Within r2SCAN, a Br-on-Te substitution in Zr6AlTe2 [P31m, no. 157] (substituted fraction x = 1/6) is found to have a lattice constant a of 7.581 Å, a lattice constant c of 3.972 Å, a mean distance from the doped site to its 9 nearest neighbours of 3.016 Å and a change in volume per atom of -0.733 %. Within MACE-MPA-0+D3(BJ) (machine-learned potential), Sr2PbSnO6 [P21/c, no. 14] is found to have a volume of 14.2 Å³ per atom. Within PBEsol, EuGa [C2/m, no. 12] is found to have a longitudinal speed of sound in a polycrystal of 3.030 km/s, a transverse speed of sound in a polycrystal of 1.646 km/s and an elastic Debye temperature of 189.8 K. A (10-11)-oriented surface of Pd3S2 [R32, no. 155] (t_film = 8.7 Å) was studied in HSE06, where its work function equals 4.98 eV. Within HSE06, W substituting for Ti (site 4 of 5) in Ti5VC2N4 [Cm] (1 in 15) is found to have a density of states within about 0.4 eV of the Fermi level of 0.291 states/eV per atom. ZrTiCu [P4/nmm] was studied in PBEsol, where its bulk modulus equals 125 GPa. Within SevenNet-l3i5 (machine-learned potential), Co2Ag2Cu [R3m, no. 160] is found to have an elastic constant C44 of 36.82 GPa, a Poisson's ratio (Hill average) of 0.352, a longitudinal speed of sound in a polycrystal of 4.750 km/s, a transverse speed of sound in a polycrystal of 2.268 km/s and an elastic Debye temperature of 314.2 K. Within PBEsol, Pd4Te [Fdd2] is found to have an energy of formation of -0.21 eV per atom. A (100)-oriented surface of YRuSn3 [I4mm, no. 107] (t_film = 7.0 Å) was studied in mBEEF (remark: doubtful: the cell's symmetry or starting geometry may have kept it from a lower structure), where its work function equals 4.30 eV. Within r2SCAN+rVV10, the (100) surface of ZrNbN [P4/nmm] (6.6 Å film) is found to have a surface energy of 2.72 J/m². 4H-NbSe2 [P-6m2, no. 187] was studied in r2SCAN+D3(BJ), where its density of states within about 0.4 eV of the Fermi level equals 0.721 states/eV per atom. The (11-20) surface of Al4P2AsSb [P3m1] (4.0 Å film) was studied in r2SCAN, where its ionization potential equals 5.84 eV. Within PBEsol, a neutral Ti vacancy (14-fold site) in Ti5Ge2Si [Fmmm, no. 69] (32-atom simulation cell) is found to have a density of states within about 0.4 eV of the Fermi level of 1.020 states/eV per atom. A (010)-oriented surface of HfPdSb [Pnma, no. 62] (t_film = 10.9 Å) was studied in PBEsol, where its surface energy equals 1.32 J/m². Within r2SCAN, CrFe2Pt9 [P4/mmm, no. 123] (remark: not the ground state) is found to have a lattice constant a of 3.891 Å and a lattice constant c of 11.69 Å. Within PBEsol, a neutral Au interstitial in Rb2KAu3Bi2 [R-3m] (32-atom cell, from the pure elements) (remark: doubtful) is found to have a defect formation energy of 1.06 eV. Within HSE06+D3(BJ), ZrSn4S2Se8 [P3m1, no. 156] is found to have a calculated widest gap near the Fermi level of 1.242 eV and a calculated gap between filled and empty levels of 1.242 eV. W6Fe7 μ phase was studied in PBEsol (remark: doubtful), where its density of states within about 0.4 eV of the Fermi level equals 1.126 states/eV per atom, its spin polarisation near the Fermi level equals -10.06 % and its largest spin moment on one atom equals 0.878 μB. Within r2SCAN, a neutral Si vacancy in Ba2Au3Si [Pmm2, no. 25] (24-atom simulation cell) is found to have a density of states within about 0.4 eV of the Fermi level of 0.499 states/eV per atom. Within HISS, the (0001) surface of Co3Si2 [P-3m1] (9.3 Å film) is found to have a calculated band gap of 0.00 eV. Within vdW-DF-C09, ScZn2 [P63/mmc, no. 194] is found to have a density of states within about 0.4 eV of the Fermi level of 0.840 states/eV per atom. Within HSE06, the (010) surface of Hg3SSe2 [Cc] (12.8 Å film) is found to have an electron affinity of 4.85 eV. Within HSE06, a Ba-on-Sr substitution in Sr2CaPd4In3 [C222, no. 21] (substituted fraction x = 1/6) is found to have a density of states within about 0.4 eV of the Fermi level of 0.454 states/eV per atom. A (100)-oriented surface of In3P2As [Pmn21, no. 31] (t_film = 6.3 Å) was studied in r2SCAN+D4+SOC (remark: doubtful: it includes the strain energy of another functional's geometry), where its surface energy equals 0.80 J/m².